Calculated properties

* CaAuAl (P4/nmm): r²SCAN mean Bader basin volume (Ca) 15.2 Å³, mean Bader basin volume (Au) 41.4 Å³, mean Bader basin volume (Al) 9.8 Å³
* Sr2PdCu3Ga4 (P-4m2, No. 115): r²SCAN mean Bader basin volume (Sr) 18.4 Å³, mean Bader basin volume (Pd) 22.1 Å³, mean Bader basin volume (Cu) 18.3 Å³, mean Bader basin volume (Ga) 19.2 Å³
* CoNi2 (C2/m, No. 12): r²SCAN mean Bader basin volume (Co) 10.4 Å³, mean Bader basin volume (Ni) 10.9 Å³
* La2YInO6 (P21/c): r²SCAN mean Bader basin volume (La) 18.7 Å³, mean Bader basin volume (Y) 11.9 Å³, mean Bader basin volume (In) 11.5 Å³, mean Bader basin volume (O) 14.3 Å³
* Cs2NaBi (Cmcm, No. 63): r²SCAN+rVV10 mean Bader basin volume (Cs) 47.4 Å³, mean Bader basin volume (Na) 17.6 Å³, mean Bader basin volume (Bi) 83.8 Å³
* Er(OH)2Cl (P21/m, No. 11): r²SCAN+rVV10 mean Bader basin volume (Er) 12.6 Å³, mean Bader basin volume (O) 12.7 Å³, mean Bader basin volume (H) 2.1 Å³, mean Bader basin volume (Cl) 25.9 Å³
* CsLiBi2Se4 (Cmcm, No. 63): r²SCAN+rVV10 mean Bader basin volume (Cs) 36.2 Å³, mean Bader basin volume (Li) 3.6 Å³, mean Bader basin volume (Bi) 24.5 Å³, mean Bader basin volume (Se) 36.2 Å³
* AgPS4 (P-1, No. 2): r²SCAN+rVV10 mean Bader basin volume (Ag) 21.5 Å³, mean Bader basin volume (P) 10.1 Å³, mean Bader basin volume (S) 29.9 Å³
* Li7N2Cl (R-3m): r²SCAN mean Bader basin volume (Li) 3.5 Å³, mean Bader basin volume (N) 30.7 Å³, mean Bader basin volume (Cl) 32.3 Å³
* YAuGa (P63/mmc, No. 194): r²SCAN mean Bader basin volume (Y) 15.4 Å³, mean Bader basin volume (Au) 28.1 Å³, mean Bader basin volume (Ga) 18.9 Å³
* ferric potassium sulfate (C2/m, No. 12): r²SCAN+U mean Bader basin volume (K) 20.1 Å³, mean Bader basin volume (Fe) 7.5 Å³, mean Bader basin volume (S) 3.5 Å³, mean Bader basin volume (O) 15.7 Å³
* CaMgAuAl (C2/m): r²SCAN mean Bader basin volume (Ca) 14.8 Å³, mean Bader basin volume (Mg) 13.5 Å³, mean Bader basin volume (Au) 42.6 Å³, mean Bader basin volume (Al) 16.9 Å³
* Nd3ReO7 (Cmcm): r²SCAN mean Bader basin volume (Nd) 16.3 Å³, mean Bader basin volume (Re) 10.3 Å³, mean Bader basin volume (O) 13.6 Å³
* Ti5Ta5Nb2 (P-1, No. 2): r²SCAN mean Bader basin volume (Ti) 12.7 Å³, mean Bader basin volume (Ta) 21.8 Å³, mean Bader basin volume (Nb) 19.6 Å³
* Ba7Sr2 (P-31m, No. 162): r²SCAN mean Bader basin volume (Ba) 63.4 Å³, mean Bader basin volume (Sr) 73.9 Å³
* C14H10N4S2 (P21/c, No. 14): r²SCAN+rVV10 mean Bader basin volume (C) 10.1 Å³, mean Bader basin volume (H) 5.9 Å³, mean Bader basin volume (N) 13.3 Å³, mean Bader basin volume (S) 27.3 Å³
* Nd7Co6Al7 (P4/mbm, No. 127): r²SCAN mean Bader basin volume (Nd) 21.1 Å³, mean Bader basin volume (Co) 21.9 Å³, mean Bader basin volume (Al) 17.3 Å³
* Rb2Pt3PuS6 (Fmmm): r²SCAN+rVV10 mean Bader basin volume (Rb) 26.9 Å³, mean Bader basin volume (Pt) 21.2 Å³, mean Bader basin volume (Pu) 18.0 Å³, mean Bader basin volume (S) 25.9 Å³
* Ti3Pd4Sn2 (P-3m1): r²SCAN mean Bader basin volume (Ti) 11.3 Å³, mean Bader basin volume (Pd) 19.3 Å³, mean Bader basin volume (Sn) 19.2 Å³
* TiFeAl (Pnma, No. 62): r²SCAN mean Bader basin volume (Ti) 11.0 Å³, mean Bader basin volume (Fe) 19.9 Å³, mean Bader basin volume (Al) 11.6 Å³
* K6HgS4 (P63mc, No. 186): r²SCAN+rVV10 mean Bader basin volume (K) 22.1 Å³, mean Bader basin volume (Hg) 23.9 Å³, mean Bader basin volume (S) 39.2 Å³
* Nb2RhSi2 (P4/mbm, No. 127): r²SCAN mean Bader basin volume (Nb) 14.0 Å³, mean Bader basin volume (Rh) 18.3 Å³, mean Bader basin volume (Si) 14.2 Å³
* Au6GaGe (P-1, No. 2): r²SCAN mean Bader basin volume (Au) 19.1 Å³, mean Bader basin volume (Ga) 12.8 Å³, mean Bader basin volume (Ge) 15.3 Å³
* Ra3Y4O9 (R32, No. 155): r²SCAN mean Bader basin volume (Ra) 28.8 Å³, mean Bader basin volume (Y) 12.7 Å³, mean Bader basin volume (O) 15.9 Å³
* NiScPa2S5 (Cmc21, No. 36): r²SCAN mean Bader basin volume (Ni) 11.8 Å³, mean Bader basin volume (Sc) 10.2 Å³, mean Bader basin volume (Pa) 19.3 Å³, mean Bader basin volume (S) 21.5 Å³
* Pd8Al2Sn (C2/m, No. 12): r²SCAN mean Bader basin volume (Pd) 17.3 Å³, mean Bader basin volume (Al) 6.0 Å³, mean Bader basin volume (Sn) 16.0 Å³
* LaYMg2 (P4/mmm, No. 123): r²SCAN mean Bader basin volume (La) 32.5 Å³, mean Bader basin volume (Y) 24.6 Å³, mean Bader basin volume (Mg) 30.5 Å³
* Fr2RaZn3F12 (R-3m, No. 166): r²SCAN mean Bader basin volume (Fr) 38.9 Å³, mean Bader basin volume (Ra) 26.6 Å³, mean Bader basin volume (Zn) 7.7 Å³, mean Bader basin volume (F) 14.8 Å³
* Ag3NbBr2Cl6 (C2/m, No. 12): r²SCAN+rVV10 mean Bader basin volume (Ag) 20.4 Å³, mean Bader basin volume (Nb) 11.0 Å³, mean Bader basin volume (Br) 34.0 Å³, mean Bader basin volume (Cl) 26.8 Å³
* FeRu3Ir4 (C2/m, No. 12): r²SCAN mean Bader basin volume (Fe) 10.0 Å³, mean Bader basin volume (Ru) 13.3 Å³, mean Bader basin volume (Ir) 15.0 Å³
* Ba8PtAu2 (C2/m, No. 12): r²SCAN mean Bader basin volume (Ba) 47.5 Å³, mean Bader basin volume (Pt) 49.0 Å³, mean Bader basin volume (Au) 54.2 Å³
* Hf3Nb2B6 (Cmmm, No. 65): r²SCAN mean Bader basin volume (Hf) 12.2 Å³, mean Bader basin volume (Nb) 14.4 Å³, mean Bader basin volume (B) 10.2 Å³